Calculated properties

According to HSE06, the (110) Ti2TaMn surface (space group P4/mmm, tetragonal) (4.2-Å-thick slab) has a theoretical band gap of 0.00 eV.